Calculations on IrAgLi2Cl6 (P-3m1, #164) with DFT (r2SCAN) yield a harmonic average of the effective mass of holes over crystal directions of 2.144 m_0.
With r2SCAN+D3(BJ), we obtain for KNa2LaI6 (R3) a static relative permittivity of 6.3.
With DFT (PBEsol), we obtain for TlPdPt (C2/m, #12) a ΔHf of -0.12 eV per atom.
Calculations on Nb4N4S3O (P1, #1) with hybrid DFT (HSE06) yield a ΔHf of -0.98 eV per atom.
With vdW-DF-cx, we obtain for GaNi2Zr3 (P4/mmm, #123) (remark: doubtful: it includes the strain energy of another functional's geometry) a ΔHf of -0.44 eV per atom.
Calculations on Au2BaSiTe3Se (Cm, #8) with DFT (PBEsol) yield an atomic volume of 28.6 Å^3/atom.
With SevenNet-0 (machine-learned potential), we obtain for CaNiC (P42/mmc) an elastic constant C44 of 32.37 GPa, a νH of 0.286, a longitudinal sound velocity vl (polycrystalline) of 7.122 km/s, a polycrystalline transverse sound velocity of 3.899 km/s and a Debye temperature from elastic constants of 520.8 K.
With DFT (r2SCAN), we obtain for AlBAs2 (P-4m2, #115) (-1.6% axial strain in the [001] direction) a total energy per atom referenced to zero strain of 2.384 meV/atom and a uniaxial normal stress (compression negative) of -2.582 GPa.
With DFT (r2SCAN), we obtain for ZnNiRuHf (Pmmm, #47) a λep of 0.110 and an electron mean free path at 300 K of 23.96 nm.
Calculations on Al2RuHf (F-43m, #216) with PET-OMAD-S (machine-learned potential) yield a polycrystalline shear modulus in the Voigt-Reuss-Hill approximation of 29.66 GPa, a VRH-averaged elastic modulus E of 83.53 GPa, an elastic constant C11 of 158.1 GPa, an elastic constant C12 of 148.7 GPa, an elastic constant C44 of 77.72 GPa and a νH of 0.408.
Calculations on MoCr3Nb2 (R-3m, #166) (-1% (0001) biaxial strain) with DFT (r2SCAN) yield an out-of-plane strain ε⊥ for the (0001) orientation of 1.157 %.
Calculations on LuBi2O4F (C2/m, #12) with r2SCAN+D3(BJ)-ATM yield a static relative permittivity of 47.3.
With optB86b-vdW, we obtain for TiScO (P4/nmm, #129) a density of electronic states g(E) within roughly 0.2 eV on either side of the Fermi level of 0.765 states/eV per atom.
Calculations on CuNi2Ta (Pmmm, #47) with DFT (r2SCAN) yield a density of 12.03 g/cm³, an average nearest-neighbour interatomic distance of 2.528 Å, a unit-cell parameter a of 2.712 Å, a lattice constant b of 3.365 Å, a c of 5.476 Å and an average of the 12 shortest interatomic distances from the Ni site of 2.615 Å.
Calculations on MgCu2SiSe4 (Pmn21) with DFT (r2SCAN) yield a lowest optical phonon frequency at Γ (imaginary shown as negative) of 45.27 cm^-1, an average high-frequency dielectric constant of 7.040 and a mean long-wavelength refractive index of 2.653.
With DFT (PBEsol), we obtain for CdZn3S3Te (P3m1) an atomic volume of 22.7 Å^3/atom.
Calculations on NiFe2W (P4/mmm, #123) (at 5 GPa) with PET-OMat-S (machine-learned potential) (remark: without LO-TO splitting) yield a highest phonon wavenumber at q = 0 (without LO–TO splitting) of 284 cm^-1.
Calculations on 3R-MoSSe (R3m) with PBEsol on HSE06 bands with spin–orbit coupling yield a hole mobility in the ab plane at 300 K of 254.4 cm²/(V s), a hole mobility along the c axis at 300 K of 109.8 cm²/(V s), a μp (∥ strained plane, avg., 300 K) of 254.4 cm²/(V s) and a μp normal to the strained plane at 300 K of 109.8 cm²/(V s).
Calculations on ordered GaP0.2Sb0.8 (R3m, #160) with PET-OMat-S (machine-learned potential) yield a bulk modulus B of 48 GPa.
Calculations on PdMn3As (P-4m2, #115) with hybrid DFT (HSE06) yield a calculated energy band gap of 0.00 eV.
As measured, unstrained Mn3Ge (phase not stated) has a band gap of 0 eV (a metal, no gap). With hybrid DFT (HSE06), we obtain for L12 Mn3Ge (-1.2% axial strain in the [001] direction) a calculated energy band gap of 0.00 eV.
Calculations on MnCaF6 (R-3, #148) (-3% axial strain in the [0001] direction) with hybrid DFT (HSE06) yield a maximum site-projected spin moment of 2.644 Bohr magnetons, a total energy per atom referenced to zero strain of 1.289 meV/atom and a uniaxial normal stress (compression negative) of -0.852 GPa.
Calculations on BiGa2Ir4Nb4Sb (I-4, #82) with DFT (r2SCAN) yield an atomic volume of 19.2 Å^3/atom.
With TM, we obtain for Ta2NbCN2 (Pm) (remark: doubtful: it includes the strain energy of another functional's geometry) a ΔHf of -0.95 eV per atom.